Computed values

- Rb$_{18}$Ti$_4$O$_{17}$ (space group P$\bar{1}$): r2SCAN energy of formation -2.1 eV per atom
- Mo$_5$TcGe$_6$Si$_6$ (space group Cmm2): r2SCAN energy of formation -0.3 eV per atom
- Li2InGaTe4 (space group I-4): r2SCAN+rVV10 energy of formation -0.7 eV per atom
- Ta5Zn (space group Cmmm): r2SCAN energy of formation 0.0 eV per atom
- BiCuCl4 (space group I41/a): r2SCAN energy of formation -0.9 eV per atom
- Cs5BiHfO3 (space group Cmc2_1): r2SCAN+rVV10 energy of formation -1.8 eV per atom
- Ba2PbCeO6 (space group P2_1/c): r2SCAN energy of formation -2.7 eV per atom
- ordered Hg$_{0.5}$Cd$_{0.5}$Te$_{0.25}$Se$_{0.75}$ (space group P$\bar{4}$m2): r2SCAN+rVV10 energy of formation -0.4 eV per atom
- Bi$_2$In$_{13}$Se$_{21}$ (space group P$\bar{3}$): r2SCAN+rVV10 energy of formation -0.6 eV per atom
- Al$_4$Mo$_2$O$_9$ (space group P$\bar{3}$c1): r2SCAN+U energy of formation -2.9 eV per atom
- InBH4 (space group F-43m): r2SCAN+rVV10 energy of formation 0.0 eV per atom
- MgBeSi$_2$N$_4$ (space group Pc): r2SCAN+rVV10 energy of formation -1.4 eV per atom